Calculated properties

Formula & Symmetry & System & Functional & Remark & Net magnetic moment [μB per atom] \\
\hline
Al$_{3}$Co$_{2}$Nb$_{3}$ & P$\bar{6}$2m, no. 189 & - & DFT (LDA) & - & 0.00 \\
GaIr$_{2}$U$_{2}$ & P4/mbm, no. 127 & - & WC & - & 0.20 \\
BiGd$_{4}$SbS$_{4}$ & P4/mmm, no. 123 & - & optB86b-vdW+U & - & 2.81 \\
PtCo$_{2}$ & Cmcm, no. 63 & uniaxial [100] strain of -3.6%, laterally clamped & DFT (LDA) & - & 1.24 \\
Sn$_{2}$Al$_{4}$IrCe & P4/mmm, no. 123 & - & PBEsol+SOC & - & 0.11 \\
InMnZr$_{2}$ & P4/mmm, no. 123 & at 7.5 GPa & DFT-PBEsol & - & 0.69 \\
GaCo$_{4}$Sc$_{5}$ & P4/mmm, no. 123 & - & DFT-r2SCAN & - & 0.15 \\
BaVS$_{3}$ (barium vanadium sulfide) & Cmc2$_{1}$, no. 36 & - & DFT-r2SCAN & - & 0.16 \\
gamma′-Co$_{3}$Ti & - & uniaxial [111] strain of +2.4%, laterally clamped & DFT-r2SCAN & doubtful & 0.70 \\
U2Co3Si & P63/mmc & +1.2% biaxial strain in the (0001) plane & DFT-PBEsol & - & 0.12 \\
GaCrCo$_{2}$O$_{6}$ & R3, no. 146 & biaxially strained by +1.6% in the (0001) plane, cell otherwise fixed & DFT-PBEsol & - & 0.30 \\
ZnMn$_{3}$La$_{2}$Ge$_{4}$ & P$\bar{4}$m2, no. 115 & - & WC & - & 0.75 \\
SnCuU & P6$_{3}$/mmc, no. 194 & ε$_{biax}$ = +1% in the (0001) plane & AM05 & - & 0.82 \\
FeNaCs$_{2}$I$_{6}$ & P$\bar{3}$m1, no. 164 & - & DFT-PBEsol & - & 0.45 \\
Co$_{2}$La$_{2}$Mg & Cmmm, no. 65 & uniaxial strain ∥ [001]: -1.2% & DFT-PBEsol & - & 0.27 \\
AlFe$_{14}$Ge & Cmmm, no. 65 & - & WC & - & 1.66 \\
ZnCr & P4/nmm, no. 129 & 90° spiral spin structure & DFT (LDA) & - & 0.00 \\
TiMnAgSe$_{4}$ & Imma, no. 74 & - & DFT-PBEsol & - & 0.00 \\
Cr4GeC2As & P-6m2 & - & DFT-HSE06 & - & 1.41 \\
AlNiF$_{6}$ & R$\bar{3}$, no. 148 & - & DFT-PBEsol & - & 0.12 \\
Ga$_{2}$Ti$_{6}$C & Fm$\bar{3}$m, no. 225 & - & DFT-r2SCAN & - & 0.32 \\
TiMo$_{2}$Hf$_{2}$O$_{10}$ & R3m, no. 160 & - & DFT-r2SCAN & - & 0.27 \\
UAl$_{3}$ (uranium trialuminide) & Pm$\bar{3}$m, no. 221 & uniaxial strain ∥ [001]: +1.5% & DFT-PBEsol & not the ground state & 0.56 \\
Co$_{2}$Mo$_{3}$Fe$_{9}$ & Amm2, no. 38 & at 10 GPa & DFT-r2SCAN & doubtful & 1.77 \\